Simulation summary

crystal	space group	case	theory	ionization potential (IP) [eV]
zinc silicon nitride	R3m	(11-20)-oriented surface, 7.6-Å-thick slab	DFT-PBE	5.52